Computed values

| Compound | Theory | Remark | CBO (Ta2O5 − InGaAs2) [eV] | VBO (InGaAs2 − Ta2O5) [eV] |
|---|---|---|---|---|
| a-Ta2O5/InGaAs2 gate stack | r2SCAN with hybrid band edges | a learned potential made the glass; this method failed its lab check | 2.095 | 3.063 |